otherwise H-covered Ge(110), reaction GeH3SiH3(g) → GeH3* + SiH3* (dissociative adsorption) at two bonded surface atoms (bare Ge and bare Ge), 1.36 nm² cell | HSE06-D3(BJ)//r²SCAN+rVV10 with a ωB97M-V cluster correction (remark: r2SCAN+rVV10 missed its lab check on barriers; a lower path may exist; other bonds change too; the product isn't quite the equation's) | reverse barrier 0.87 eV
TiC (space group Fm3̄m), fluorine at an interstitial site (Fᵢ), minimum-energy configuration, F_C plus kicked-out C, F coordination 6 Ti + 1 C, off-lattice host C, F₂(g) as the F reservoir | RPBE on rescaled r²SCAN geometries (remark: not checked against measurements) | solution energy (without zero-point energy) -0.57 eV | solution energy (with zero-point energy from r2SCAN) -0.54 eV
β-Ga₂O₃, chlorine dopant on an oxygen site neighboring a lithium dopant on a gallium site (ClO–LiGa), charge +1, spin 1, on the Ga site with 4 O at a mean 1.84 Å and the O site with 3 Ga at a mean 1.91 Å, about Cs symmetry, nucleus: Cl with 1 Li at 2.24 Å and 2 Ga at 2.35 Å, part of the defect, 3.01 Å from the atom with the most spin | DFT-HSE06 (remark: the isotropic part lacks core polarization; in a test radical the isotropic part was over 25% off the all-electron value) | isotropic ³⁵Cl hyperfine coupling a 1.64 MHz | axial ³⁵Cl hyperfine coupling b (A∥ = a + 2b) 1.79 MHz
unpassivated Pt(111) surface, reaction BCl3 → BCl2* + Cl* (dissociative adsorption), surface cell area 1.07 nm² | r²SCAN+rVV10 (remark: not checked against measurements; its electronic state is in doubt) | adsorption energy before reaction (negative if bound) -1.21 eV | reaction energy (from the separated reactants to the product) -1.21 eV | reaction energy (from the separated reactants to the product, at the best site found) -1.80 eV
monoclinic Hf₀.₅Zr₀.₅O₂, space group P21/c, doped with aluminum (12.5% of cation sites) and containing 3.12% compensating oxygen vacancies, in-plane cell vectors of the polar phase's (001) plane scaled by 0% biaxial strain, own orientation of lowest energy, one special quasi-random Hf₁₄Zr₁₄Al₄O₆₂ cell | DFT-PBEsol (remark: not checked against measurements; a more distorted form of the stress-free polar phase is lower) | energy relative to the polar Pca21 film -66.0 meV per formula unit
monoclinic HfO₂, tantalum dopant on a hafnium site neighboring nitrogen at an interstitial site (Ta_Hf–Nᵢ), charge +1, spin 1/2, about C1 symmetry, nucleus: O with 3 Hf at 2.05 to 2.08 Å, 3.16 Å from the atom with the most spin | PBEsol on HSE06 geometries (remark: this charge is never the stable one) | isotropic ¹⁷O hyperfine coupling a -10.0 MHz | axial ¹⁷O hyperfine coupling b (A∥ = a + 2b) -8.35 MHz | quadrupole coupling eQVzz/h of ¹⁷O -0.88 MHz | net spin on the atom (in its Voronoi cell) 0.050 electrons
Hf₀.₅Zr₀.₅O₂ in the monoclinic P21/c phase, in-plane cell vectors of the polar phase's (011) plane scaled by 0% biaxial strain, own orientation of lowest energy, one special quasi-random Hf₁₆Zr₁₆O₆₄ cell | DFT-PBEsol (remark: not checked against measurements) | energy relative to the polar Pca21 film 51.0 meV per formula unit
monoclinic ZrO₂, gold dopant on a zirconium site (AuZr), charge +2, spin 1/2, about C1 symmetry, nucleus: O with 1 Au at 2.07 Å and 3 Zr at 2.25 to 2.61 Å, 2.56 Å from the atom with the most spin | DFT-HSE06 | isotropic ¹⁷O hyperfine coupling a -11.5 MHz | axial ¹⁷O hyperfine coupling b (A∥ = a + 2b) -9.68 MHz | quadrupole coupling eQVzz/h of ¹⁷O -8.26 MHz | field-gradient asymmetry η 0.20 | net spin on the atom (in its Voronoi cell) 0.057 electrons | net s spin on the atom (in its PAW sphere) 0.002 electrons
amorphous InGaZnO4 of low density (5.53 g/cm³), O atom (neighbours Ga at 1.87 Å (which has 5 O), Ga at 1.90 Å (5 O), Zn at 1.93 Å (4 O)), defect-free, quenched sample 7, 1 eV broadening, energy scale calibrated to ZnO's measured peak | r²SCAN with a full core hole (remark: such values missed their lab check; a learned potential made the glass) | onset of the O K-edge absorption (where the cross-section reaches 0.25 Mb) 532.44 eV | centroid of the O K-edge absorption (over 528 to 548 eV) 538.76 eV | peak energy of the O K-edge absorption (1st of 2 peaks) 534.9 eV | peak energy of the O K-edge absorption (2nd of 2 peaks) 538.8 eV
2H-AlN, hafnium dopant on an aluminum site neighboring a zirconium dopant on an aluminum site (HfAl–ZrAl), 0 charge state, spin-1, near-Cs symmetry | DD-PBE0 on HSE06 geometries (remark: the ground state is unsure) | net spin on all the Al atoms 0.28 electrons | net spin on all the Hf atoms 0.47 electrons | net spin on all the N atoms 0.49 electrons | net spin on all the Zr atoms 0.76 electrons
WSi₂ (space group I4/mmm), chlorine at an interstitial site (Clᵢ), most stable position, Cl coordination: 2 W + 6 Si, Cl source: Cl₂(g) | PBEsol on rescaled r²SCAN geometries (remark: not checked against measurements) | solution energy (without zero-point energy) 8.11 eV | solution energy (with zero-point energy from r2SCAN) 8.16 eV
the reaction SiH2I2* → SiHI2* + H* on Si-terminated NiSi2(111) precovered with 15.6 Si per nm², 1.15 nm² cell | optB88-vdW//rev-vdW-DF2 (remark: the same calculation in rev-vdW-DF2 missed its lab check on clean surfaces' barriers; a lower path, on which other bonds change too, may exist; only an estimate, as no saddle converged; it binds differently on the clean surface) | energy of the transition state less that on the clean surface, both relative to the gas -0.08 eV
ordered Hf₀.₅Zr₀.₅O₂ (space group Pc), vacant oxygen site neighboring a vacant oxygen site (VO–VO), Hf2Zr1-coordinated O site (⟨d⟩ 2.11 Å) and Hf2Zr2-coordinated O site (⟨d⟩ 2.19 Å), net magnetization 0 μB at charge -2, 1 μB at charge -3 | HISS (remark: one charge is never the lowest (negative U); the host also self-traps holes; such values missed their lab check) | vertical emission energy if radiative (hole capture at charge -3) 5.18 eV
gaseous HfCl2Br, name: bromodichlorohafnium | binary-encounter-Bethe (BEB) theory on G0W0 levels//ωB97X-D3(BJ) (remark: not checked against measurements) | peak total electron-impact ionization cross section 15.4 Å² | electron energy at the peak of the ionization cross section 64 eV
gaseous ZrO, name: zirconium monoxide | binary-encounter-Bethe (BEB) theory on G0W0 levels//ωB97X-D3(BJ) (remark: not checked against measurements; a ground state's spin is unsure; spin-contaminated) | total electron-impact ionization cross section at 50 eV 7.57 Å² | total electron-impact ionization cross section at 70 eV 7.63 Å² | total electron-impact ionization cross section at 100 eV 7.23 Å² | total electron-impact ionization cross section at 200 eV 5.64 Å² | total electron-impact ionization cross section at 500 eV 3.30 Å² | total electron-impact ionization cross section at 1000 eV 2.00 Å²
antipolar orthorhombic (Pbca) HfO2 with Si on 3.12% of the cation sites and Ce on 3.12% of the cation sites, stress-free, one quasi-random Hf30SiCeO64 cell | r²SCAN+rVV10 (remark: not checked against measurements) | shortest edge of the pseudocubic cell 4.996 Å | middle edge of the pseudocubic cell 5.060 Å | longest edge of the pseudocubic cell 5.213 Å
amorphous In-Ga oxide (In:Ga = 1:5), In atom (bonded to 6 O; to 5 O without the defect; 2.98 Å from the defect) at interstitial H (charge -1; as a hydroxyl; nearest metals In at 2.5 Å, Ga at 2.6 Å, Ga at 2.6 Å, In at 3.0 Å and Ga at 3.2 Å) | LAK on r²SCAN geometries (remark: such values missed their lab check, which had only other elements; a learned potential made the glass; metals trap two of the electrons, and in HSE06 such forms are almost never as stable as charge +1) | quadrupole coupling C_Q of ¹¹⁵In 135 MHz
β-Si₃N₄, aluminum dopant on a silicon site neighboring antisite silicon on the nitrogen sublattice (AlSi–SiN), N site surrounded by 3 Si atoms averaging 1.73 Å away, m_tot(q = 0) = 0 μB, m_tot(q = -1) = 1 μB, q = -1 not in its ground-state configuration | HISS (remark: one charge is never the lowest (negative U); the pair isn't bound at some charges; such barriers missed their lab check, and real ones can be far lower) | classical capture barrier from the configuration-coordinate curves (electron capture at charge 0) 0.04 eV | Marcus capture barrier (electron capture at charge 0) 0.03 eV
the aqueous cleavage of the Si-N bond of SiF3-NHBH2 (a cluster model of SiBN) by F⁻, 3 further explicit waters, etchant at 1 mol/L, associative path | ωB97M-V/SMD//B3LYP-D4 (remark: this method missed its lab check; ωB97M-V's Si-N barriers are far below those from measured etch rates) | Gibbs energy barrier at 25 °C (largest rise from the reactants or any minimum reached first) 76.3 kJ/mol | log10 of the Eyring rate per bond in s⁻¹ (25 °C, 1 mol/L of etchant) -0.6 | log10 of the second-order Eyring rate constant per bond in L mol⁻¹ s⁻¹ (25 °C, dilute limit) 4.9
hydrogen at the symmetric [1̄11] tilt boundary Σ7 (321) of bcc tungsten, 1.06 at/nm² of solute | DFT-r2SCAN (remark: this method missed its lab check) | segregation energy from its most stable site in bulk W (negative if bound) (most stable site) -1.01 eV
reaction Al(CH3CH(CH2)CH3)3* → Al(CH3CH(CH2)CH3)2* + CH3CH(CH2)CH3* on Al/Ni-terminated NiAl(110) precovered with 3.0 (EtCp) per nm², 1.64 nm² surface supercell | optB88-vdW//rev-vdW-DF2 (remark: the same calculation in rev-vdW-DF2 missed its lab check on clean surfaces' barriers; only an estimate, as no saddle converged; it binds differently on the clean surface) | energy of the transition state less that on the clean surface, both relative to the gas 2.79 eV
the aqueous cleavage of the Ge-Si bond of GeH(SiH3)(OH)-SiH3 (a cluster model of SiGe) by HF with H3O⁺, 3 further explicit waters, etchant at 1 mol/L, its parts already together, direct path with no adduct | r²SCAN-D4/SMD//B3LYP-D4 (remark: this method missed its lab check; the change with temperature is unreliable; ωB97M-V's barriers for Ge and SiGe are far above those from measured etch rates) | log10 of the Eyring rate per bond in s⁻¹ (80 °C, 1 mol/L of preassociated etchant) -11.1
a-InGaO (In:Ga = 1:1), 15 O atoms (those within 4 Å of the defect) at an O vacancy holding one H (charge -1; as H on metal; the missing O was bonded to 3 In and 1 Ga; nearest metals Ga at 1.7 Å, In at 2.0 Å, In at 2.4 Å, In at 2.7 Å and In at 2.9 Å) | DFT-r2SCAN (remark: not checked against measurements; a learned potential made the glass; the structure isn't a minimum in HSE06; it may ionize in a larger cell; metals trap two of the electrons, and in HSE06 such forms are almost never as stable as charge +1; without the cell's charged background, about 0.2 eV higher per unit of positive charge) | mean initial-state O 1s binding-energy shift (relative to the same atoms without the defect) -0.03 eV
Si₄O₅N₂ (amorphous), one H2O molecule, at one cell's bottleneck, in a ring of 7 Si, 3 N and 4 O atoms, centred 2.07 Å from the nearest atom of the undisturbed glass, closest contact H to O 1.73 Å | PBE0-D3(BJ) on r²SCAN+rVV10 geometries (remark: not checked against measurements; a learned potential made the glass; for the intact gas, which may also react with the glass; a lower path may be missing) | barrier to permeation (highest point of the easiest path through the glass, relative to the free gas) 1.01 eV | barrier to diffusion (highest point of the easiest path through the glass, relative to the lowest site) 1.60 eV
hexagonal 2H-MoS₂ (P63/mmc) with Mo sites 4.17% occupied by Fe (7.7×10²⁰ dopants/cm³), bulk layered host, neutral dopants in periodic supercell geometry, lattice held at undoped r2SCAN+rVV10 values, site sym. mm2, w/o SOC | TASK on r²SCAN+rVV10 geometries (remark: not checked against measurements; another form is close in energy, and other methods may prefer it; one dopant per cell can't show mixed charge states) | number of free carriers per dopant in the host's bands 0.00
TS1 for Si-O hydrolysis of Si(OSiH₃)F₂-OSiH₃ (SiO₂ cluster model) in water, 1 further explicit water, in pure water, associative path; at this point: Si-O forms | B3LYP-D4/C-PCM | Si-O distance (bond to the leaving group) 1.616 Å | magnitude of the imaginary frequency 150 cm-1 | Si-O distance (forming bond) 2.279 Å | angle between the forming bond and the bond to the leaving group 83 degrees
gaseous AsCl2(OtBu), name: (tert-butoxy)dichloroarsine | CCSD(T)//ωB97X-D3(BJ) (remark: not checked against measurements) | vertical ionization energy 10.25 eV | adiabatic electron affinity 1.39 eV | anion vertical detachment energy 3.33 eV
hydroxylated α-cristobalite SiO₂(101) (single silanols, 4.9 OH/nm²), band of the O-H stretch of weakly hydrogen-bonded OH bonded to Si (4 modes per cell) at the reacting site before the step O-MoOCl3* + H → O-MoOCl2* + HCl (earlier: MoOCl4 binds at O-H and loses Cl as HCl), 1.6 nm² supercell | r²SCAN+rVV10 (remark: such values missed their lab check in r2SCAN+rVV10) | harmonic wavenumber of the band's lowest mode 3740 cm-1 | harmonic wavenumber of the band's highest mode 3792 cm-1 | harmonic wavenumber (as seen by a field normal to the surface) 3783 cm-1 | harmonic wavenumber (as seen by a field parallel to the surface) 3755 cm-1
Pca2₁ HfO₂ with Sr on 3.12% and W on 3.12% of the cation sites, stress-free, Hf₃₀SrWO₆₄ SQS supercell, one configuration | r²SCAN+rVV10 | density 10.334 g/cm³ | effective polar phonon frequency 301 cm-1
amorphous multicomponent oxide with In, Ga and Zn cations in a mole ratio of 1:3:6, O atom (bonded to 1 In, 1 Ga and 2 Zn at 1.83 to 2.53 Å), quenched, defect-free, sample ID 5 | r²SCAN with semicore states (remark: such values missed their lab check; a learned potential made the glass) | quadrupole coupling C_Q of ¹⁷O 4.82 MHz
Nb (space group Im3̄m), under (110)[001] shear, all other stress components relaxed | RPBE | true shear stress (at 21% shear strain) 7.46 GPa | true shear stress (at 24.5% shear strain) 9.73 GPa | true shear stress (at 28% shear strain) 11.9 GPa | true shear stress (at 31.5% shear strain) 13.7 GPa
freestanding AlN thin film with (101̄0) orientation and 6 cation layers derived from the wurtzite structure (P63mc), 3×2 lateral cell (92 Å²), no adsorbates, 1 substitutional Lu at Al sites, dopants in cation layer 1 from the surface | one-shot HSE06 on r²SCAN+rVV10 orbitals and geometries (remark: the same calculation in r2SCAN+rVV10 missed its lab check) | segregation energy from the film's middle (negative if favorable) -1.654 eV per Lu